Ta4AsP3 [Cm] by hybrid DFT (HSE06) => E_form -1.01 eV per atom
cubic Ba2 O6 Se1 Sr1 [Fm-3m, no. 225] by DD-RSH-CAM => calculated energy band gap 6.34 eV